Calculated properties

## tetragonal Ti4CoCu8Al3 [P4/mmm], at p = 16 GPa
DFT (r2SCAN) results
DOS near EF (about ±0.4 eV): 0.528 states/eV per atom
spin polarization around the Fermi energy: 1.90 %
max. atomic spin moment ms: 1.685 μ_B